Simulation summary

Calculations on La4Tl2O (space group I4/mmm) with r2SCAN meta-GGA yield a mass per unit volume of 7.727 g/cm3, an average distance from each atom to its closest neighbor of 2.856 Å, a lattice parameter a of 4.917 Å, a unit cell dimension c of 17.42 Å and an average of the 9 shortest interatomic distances from the Tl site of 3.461 Å. Calculations on Ta3WSe8 (space group R-3m) with r2SCAN+rVV10 yield a mass per unit volume of 8.466 g/cm3, an average distance from each atom to its closest neighbor of 2.575 Å, a lattice parameter a of 6.898 Å, a unit cell dimension c of 19.40 Å and an average of the 6 shortest interatomic distances from the Ta site of 2.589 Å. As measured, W0.25Ta0.75Se2 (alloy, CdCl2 type, R-3m) has a density of 8.79 g/cm³ (powder, X-ray density). Calculations on intermetallic PdAg2Zn2 (space group R-3m) with r2SCAN meta-GGA yield a mass per unit volume of 9.817 g/cm3, an average distance from each atom to its closest neighbor of 2.649 Å, a lattice parameter a of 4.341 Å, a unit cell dimension c of 14.09 Å and an average of the 14 shortest interatomic distances from the Ag site of 2.907 Å. Calculations on the magnesium telluride MgTe (space group I4/m) with r2SCAN meta-GGA yield a mass per unit volume of 4.007 g/cm3, an average distance from each atom to its closest neighbor of 2.807 Å, a lattice parameter a of 11.13 Å, a unit cell dimension c of 4.068 Å and an average of the 7 shortest interatomic distances from the Mg site of 3.167 Å. As measured, MgTe (wurtzite, P63mc) has a density of 3.85 g/cm³. Calculations on ZnMgSe2 (space group P1) with HSE06 hybrid DFT yield a mass per unit volume of 4.162 g/cm3, an average distance from each atom to its closest neighbor of 2.494 Å, a lattice parameter a of 7.879 Å, a b-axis length of 7.888 Å and a unit cell dimension c of 8.240 Å. With rev-vdW-DF2, we obtain for Sb2In2Se3Te3 (space group R3m) a mass per unit volume of 6.250 g/cm3, an average distance from each atom to its closest neighbor of 2.908 Å, a lattice parameter a of 4.163 Å, a unit cell dimension c of 58.05 Å and an average of the 6 shortest interatomic distances from the In site of 2.885 Å. With r2SCAN meta-GGA, we obtain for intermetallic W2Ag4CuNi (space group P4/nmm) a mass per unit volume of 12.62 g/cm3, an average distance from each atom to its closest neighbor of 2.761 Å, a lattice parameter a of 3.905 Å, a unit cell dimension c of 15.90 Å and an average of the 12 shortest interatomic distances from the Ag site of 2.778 Å. With r2SCAN+rVV10, we obtain for the tantalum tungsten selenide Ta4WSe10 (space group R3m) a mass per unit volume of 8.597 g/cm3, an average distance from each atom to its closest neighbor of 2.581 Å, a lattice parameter a of 3.423 Å, a unit cell dimension c of 96.94 Å and an average of the 6 shortest interatomic distances from the Ta site of 2.587 Å. With HSE06 hybrid DFT, we obtain for CaSF (space group C2/m) a mass per unit volume of 2.655 g/cm3, an average distance from each atom to its closest neighbor of 2.204 Å, a lattice parameter a of 6.691 Å, a b-axis length of 4.428 Å, a unit cell dimension c of 7.720 Å and a lattice angle β of the conventional cell of 94.72 °. Calculations on the lanthanum bismuth scandium oxide LaBiSc2O6 (space group Pmn2_1) with r2SCAN meta-GGA yield a mass per unit volume of 6.668 g/cm3, an average distance from each atom to its closest neighbor of 2.149 Å, a lattice parameter a of 8.085 Å, a b-axis length of 5.853 Å, a unit cell dimension c of 5.619 Å and an average of the 6 shortest interatomic distances from the Sc site of 2.123 Å. With r2SCAN meta-GGA, we obtain for HfMo8 (space group I4/mmm) a mass per unit volume of 10.82 g/cm3, an average distance from each atom to its closest neighbor of 2.702 Å, a lattice parameter a of 9.560 Å, a unit cell dimension c of 3.178 Å and an average of the 8 shortest interatomic distances from the Hf site of 2.818 Å. With r2SCAN meta-GGA, we obtain for intermetallic V7Li (space group I4/mmm) a mass per unit volume of 5.680 g/cm3, an average distance from each atom to its closest neighbor of 2.538 Å, a lattice parameter a of 4.219 Å, a unit cell dimension c of 11.94 Å and an average of the 8 shortest interatomic distances from the Li site of 2.602 Å. With r2SCAN meta-GGA, we obtain for intermetallic Sr3Bi2 (space group R-3c) a mass per unit volume of 4.878 g/cm3, an average distance from each atom to its closest neighbor of 3.324 Å, a lattice parameter a of 8.573 Å, a unit cell dimension c of 21.85 Å and a smallest separation between any bismuth atom and another atom of 3.324 Å. With r2SCAN meta-GGA, we obtain for Mo2P (space group I4/mcm) a mass per unit volume of 8.812 g/cm3, an average distance from each atom to its closest neighbor of 2.492 Å, a lattice parameter a of 5.734 Å, a unit cell dimension c of 5.110 Å and an average of the 10 shortest interatomic distances from the P site of 2.505 Å. Calculations on the scandium hafnium palladium silicide ScHfPd4Si2 (space group Amm2) with r2SCAN meta-GGA yield a mass per unit volume of 9.247 g/cm3, an average distance from each atom to its closest neighbor of 2.525 Å, a lattice parameter a of 6.976 Å, a b-axis length of 3.740 Å, a unit cell dimension c of 9.710 Å and an average of the 3 shortest interatomic distances from the Pd site of 2.475 Å. With DFT (PBEsol), we obtain for ZnAlGaSe2Te2 (space group C2) a mass per unit volume of 5.089 g/cm3, an average distance from each atom to its closest neighbor of 2.489 Å, a lattice parameter a of 8.029 Å, a b-axis length of 11.25 Å, a unit cell dimension c of 5.765 Å and a lattice angle β of the conventional cell of 133.9 °. Calculations on intermetallic Ti5Au (space group C2/m) with r2SCAN meta-GGA yield a mass per unit volume of 7.182 g/cm3, an average distance from each atom to its closest neighbor of 2.793 Å, a lattice parameter a of 9.686 Å, a b-axis length of 3.605 Å, a unit cell dimension c of 6.094 Å and a lattice angle β of the conventional cell of 108.5 °. Calculations on the zirconium sulfide ZrS2 (space group P6_3mc) with r2SCAN+D3(BJ) yield a mass per unit volume of 3.736 g/cm3, an average distance from each atom to its closest neighbor of 2.563 Å, a lattice parameter a of 3.675 Å, a unit cell dimension c of 11.81 Å and an average of the 3 shortest interatomic distances from the S site of 2.563 Å. In the lab, ZrS2 (P-3m1) shows a density of 3.82 g/cm³ (pycnometry). Calculations on intermetallic MnOs6Ga (space group P-6m2) with r2SCAN meta-GGA yield a mass per unit volume of 19.27 g/cm3, an average distance from each atom to its closest neighbor of 2.625 Å, a lattice parameter a of 5.436 Å, a unit cell dimension c of 4.263 Å and an average of the 12 shortest interatomic distances from the Os site of 2.686 Å. Calculations on intermetallic La10Ag8ZnPt (space group I4/mmm) with r2SCAN meta-GGA yield a mass per unit volume of 7.654 g/cm3, an average distance from each atom to its closest neighbor of 3.258 Å, a lattice parameter a of 5.350 Å, a unit cell dimension c of 38.09 Å and an average of the 8 shortest interatomic distances from the Pt site of 3.203 Å. Calculations on the hafnium titanium platinum sulfide HfTiPtS6 (space group Cm) with r2SCAN+rVV10 yield a mass per unit volume of 5.557 g/cm3, an average distance from each atom to its closest neighbor of 2.407 Å, a lattice parameter a of 13.24 Å, a b-axis length of 3.531 Å, a unit cell dimension c of 8.192 Å and a lattice angle β of the conventional cell of 106.8 °. With DFT (PBEsol), we obtain for Mg3WN4 (space group I-42m) a mass per unit volume of 5.030 g/cm3, an average distance from each atom to its closest neighbor of 1.955 Å, a lattice parameter a of 4.719 Å, a unit cell dimension c of 9.274 Å and an average of the 4 shortest interatomic distances from the Mg site of 2.089 Å. Calculations on Al3SbAs2 (space group P-3m1) (ordered P-3m1 structure with 17% unlike-atom pairs) with r2SCAN meta-GGA yield a mass per unit volume of 4.884 g/cm3, an average distance from each atom to its closest neighbor of 2.645 Å, a lattice parameter a of 3.786 Å and a unit cell dimension c of 19.31 Å. Calculations on the cadmium beryllium telluride Cd6BeTe7 (space group R3m) with r2SCAN meta-GGA yield a mass per unit volume of 5.575 g/cm3, an average distance from each atom to its closest neighbor of 2.756 Å, a lattice parameter a of 4.550 Å, a unit cell dimension c of 78.58 Å and an average of the 4 shortest interatomic distances from the Be site of 2.639 Å.